Simulation summary

Experiment gives GeTe (R3m) an electronic permittivity of 36 (295 K). HSE06, on the structure from r2SCAN+rVV10 predicts that GeTe (P63mc) has an electronic permittivity in HSE06 of 7.62.
HSE06, on the structure from PBE0 gives LuZnF5 (C2/c) an electronic permittivity in HSE06 of 2.14.